According to r²SCAN molecular dynamics, the recoil ejection of S from the surface of surface obtained by adding 11.2 S atoms per nm² to bare Cu(110) (single recoil event of 6.542 eV, outermost S knocked outward at 0° to the surface normal, 4 S-Cu bonds to the substrate, 0.72 nm² supercell at 0 K) has a greatest force pulling the S back of 3.24 eV/Å, a rise of the S at the greatest force of 1.06 Å, an angle of its flight from the normal (as the S comes clear) of 7 degrees, a kinetic energy of its lateral motion (as the S comes clear) of 0.01 eV, a kinetic energy of the slab (as the S comes clear) of 0.29 eV and a largest displacement in the slab (as the S comes clear) of 0.53 Å.